## C8H4As2 in #14
r2SCAN+D3(BJ) results
E_f: 0.37 eV atom⁻¹

## AsTe2 in #12
PET-OMat-S (machine-learned potential) results
E_f: 0.02 eV atom⁻¹

## C4H20Cl6Ir2O6 in #2, under uniaxial strain of +1.5% in the [100] direction
HSE06+D3 results
longest C bond length in the first coordination shell: 1.091 Å
⟨ε⊥⟩: -0.293 %

## Ge2SeSnTe2 in #71
PBEsol results
lowest zone-center optical phonon frequency (negative if imaginary): -56.92 cm^-1